Calculated properties

DFT-r2SCAN gives monoclinic InGa5Al2N2P6 in Cm a formation energy of -0.4 eV per atom.
DFT-HSE06 predicts that tetragonal AgZn2GaO4 in I-42m has a formation energy of -1.4 eV per atom.